| Compound | System | Theory | Remark | Barrier to migrate 10 Å from its lowest site [eV] |
|---|---|---|---|---|
| an extra Ca atom in amorphous In2O3 | charge +2, mean over cells | r2SCAN+rVV10 on r2SCAN geometries | not checked against measurements; a learned potential made the glass | 2.75 |
| an extra La atom in amorphous WO3 | charge +3, mean over cells | DD-PBE0 on r2SCAN geometries | not checked against measurements; a learned potential made the glass; may be too low, as a lower state was found; a lower path may be missing | 2.30 |
| an extra Rh atom in borophosphosilicate glass with three B and two P to 14 Si | charge +1, mean over cells | r2SCAN+rVV10 on r2SCAN geometries | not checked against measurements; the glass is a bond-switching model | 1.50 |
| interstitial Al in amorphous La₂Hf₂O₇ | charge q = +1, average of all cells | DD-PBE0 on r2SCAN geometries | not checked against measurements; a learned potential made the glass; charge or spin leaves the guest in some cells; a lower path may be missing | 2.53 |